Calculated properties

## Ta3O (space group C2/m), (310) surface
r²SCAN results
work function φ: 4.56 eV

## La2Zr3RuSn2 (space group P4/mmm)
r²SCAN results
cell volume per atom: 26.5 Å³ per atom

## CrSn2O4(PO4)2 (space group P-1)
r²SCAN+rVV10 results
ΔHf: -2.08 eV per atom

## HgHfN2 (space group R-3m)
r²SCAN+rVV10 results
compression modulus: 171 GPa

## Mg4PoSe3 (space group P-6m2)
r²SCAN results
calculated E_gap: 0.93 eV

## MgCr2N3 (space group P-3m1)
r²SCAN results
shear modulus: 163 GPa
Young's modulus: 397 GPa

## Hf3Tl2CN (space group P2_1/m)
r²SCAN results
cell volume per atom: 17.3 Å³ per atom

## Si2Te (space group Cmcm)
r²SCAN+D4 results
interlayer slip barrier per unit area: 4.89 meV/Å²
sliding barrier ΔE_slide (larger value if there are two inequivalent gaps): 4.89 meV/Å²